DFT results

We ran SevenNet-0 (machine-learned potential) on Li2Cu4BiAsO8 (P4mm) and found that its min. optical phonon freq. at Γ (imag. as negative) is 82.85 cm^-1.